First-principles data

Task: estimate the DFT (PBEsol) result for the (11-20) Cr2Ti2C3N surface [R-3m] (film thickness 4.4 Å).
Answer: E_vac − E_F 4.26 eV

Q: What does DFT (PBEsol) give for the (100) surface of V8Au [I4/mmm] (8.9 Å film)?
A: The E_vac − E_F is 3.83 eV.

Q: What does DFT (r2SCAN) give for the (110) surface of Pt2Pd3Cu [P4/mmm] (5.8 Å film)?
A: The E_vac − E_F is 5.22 eV.

Q: What does DFT (PBEsol) give for the (1 0 0) CrV8 surface [I4/mmm] (film thickness 13.3 Å)?
A: The E_vac − E_F is 3.90 eV.

Q: What does v2-sregTM give for the (1 1 0) AgPd2Zr surface [P4/mmm] (film thickness 4.8 Å) (remark: doubtful)?
A: The E_vac − E_F is 4.27 eV.

Q: What does HSEsol give for a (101) film of Al4Cr (~12 Å thick ({215} of the parent tetragonal lattice), outermost Al replaced by In) (remark: doubtful)?
A: The E_vac − E_F is 4.27 eV.

Task: estimate the DFT (PBEsol) result for the (010) surface of Ir2Rh3 [P21/m] (3.8 Å film).
Answer: E_vac − E_F 5.48 eV

Task: estimate the DFT (r2SCAN) result for the (0 1 0) PtLa2Si2 surface [C2/m] (film thickness 6.4 Å).
Answer: E_vac − E_F 3.40 eV